Computed values

Q: What does MACE-MPA-0 (machine-learned potential) give for Sc4InN5 [R-3m] (biaxial ε∥ = -1%, (0001) plane)?
A: The atomic volume is 12 Å3/atom.

Q: What does r²SCAN give for B11 TiAg (biaxial ε∥ = +1.5%, (001) plane)?
A: The calculated VBM–CBM gap is 0.0 eV.